Computed values

DFT-PBE predicts that orthorhombic CdHgSTe (space group Pmm2) has a d<sub>max</sub> from S to its first coordination shell of 2.650 angstrom.
PBE+D3(BJ) predicts that MoCrO5S (space group Pm) (-1.5% biaxial strain in the (001) plane) has a d<sub>max</sub> from S to its first coordination shell of 1.998 angstrom and a (001) out-of-plane strain of 1.184 %.
r²SCAN+D3(BJ) predicts that Zr2TiSSe5 (space group Cm) (+2% uniaxial strain along [010]) has a d<sub>max</sub> from S to its first coordination shell of 2.558 angstrom and an avg. transverse strain ε<sub>T</sub> of -0.379 %.
DFT-PBEsol predicts that monoclinic WS<sub>2</sub> (space group P2<sub>1</sub>/c) (-3% axial strain along [001] at fixed cross-section) (remark: doubtful) has a d<sub>max</sub> from S to its first coordination shell of 2.643 angstrom.
PBE+D3(BJ) gives orthorhombic ScHS<sub>2</sub> (space group Cmc2<sub>1</sub>) (under biaxial strain of +1.5% in the (010) plane) a d<sub>max</sub> from S to its first coordination shell of 2.607 angstrom and a (010) out-of-plane strain of -1.933 %.
r²SCAN+D3(BJ) gives HfPtS4 (space group P2/m) (+3% biaxial strain in the (100) plane) a d<sub>max</sub> from S to its first coordination shell of 2.562 angstrom and a (100) out-of-plane strain of -2.634 %.
DFT-PBE gives monoclinic Ba<sub>2</sub>LaNbS<sub>6</sub> (space group C2/m) (under biaxial strain of -0.8% in the (001) plane) a d<sub>max</sub> from S to its first coordination shell of 2.466 angstrom and a (001) out-of-plane strain of 0.916 %.
DFT-PBE gives Cd7S3Se2Te2 (space group Imm2) a d<sub>max</sub> from S to its first coordination shell of 2.616 angstrom.
r²SCAN+D3(BJ) predicts that monoclinic PtPdTe<sub>2</sub>S<sub>2</sub> (space group Pm) (under biaxial strain of -1.6% in the (001) plane) has a d<sub>max</sub> from S to its first coordination shell of 2.586 angstrom and a (001) out-of-plane strain of 0.620 %.
DFT-PBEsol gives LiCuS2 (space group Pnnm) (-1.5% biaxial strain in the (010) plane) a d<sub>max</sub> from S to its first coordination shell of 2.216 angstrom and a (010) out-of-plane strain of 1.471 %.
r²SCAN+D3(BJ) gives monoclinic CuC<sub>5</sub>N<sub>3</sub>H<sub>4</sub>S (space group P2<sub>1</sub>) (under an applied pressure of 6 GPa) a d<sub>max</sub> from S to its first coordination shell of 1.621 angstrom and a change in cell volume of -16.39 %.
PBE+D3(BJ) predicts that W3MoS6Se2 (space group Imm2) (-2% biaxial strain in the (010) plane) has a d<sub>max</sub> from S to its first coordination shell of 2.399 angstrom and a (010) out-of-plane strain of 0.714 %.
DFT-PBEsol gives olivine-type MgAl<sub>2</sub>S<sub>4</sub> (under biaxial strain of +1.5% in the (010) plane) a d<sub>max</sub> from S to its first coordination shell of 2.637 angstrom and a (010) out-of-plane strain of -0.987 %.
PBE+D3(BJ) gives monoclinic WSeS (space group Cm) (under biaxial strain of -2% in the (001) plane) a d<sub>max</sub> from S to its first coordination shell of 2.396 angstrom and a (001) out-of-plane strain of 1.087 %.
PBE+D3(BJ) gives In2SeS (space group Pm) (-1.2% biaxial strain in the (001) plane) a d<sub>max</sub> from S to its first coordination shell of 2.543 angstrom and a (001) out-of-plane strain of 0.988 %.
DFT-PBE gives CsGaS<sub>2</sub>-mC16 (uniaxial [010] strain of -1%) a d<sub>max</sub> from S to its first coordination shell of 2.327 angstrom and an avg. transverse strain ε<sub>T</sub> of 0.273 %.